Computed values

The V_Si-H_i associate in 4H-CSi (4H polytype, charge 0, spin 3/2, on the hexagonal site of Si, about C3v symmetry, nucleus: H with 1 C at 1.11 Å, part of the defect, 2.54 Å from the atom with the most spin) was studied in r2SCAN on HSE06 geometries (remark: a state with opposed spins is lower; not HSE06's ground state), where its isotropic hyperfine constant a of the ¹H nucleus equals 4.62 MHz, its ¹H anisotropic hyperfine constant b (A∥ = a + 2b) equals 2.85 MHz and its site spin magnetisation (Voronoi-cell integration) equals 0.089 electrons.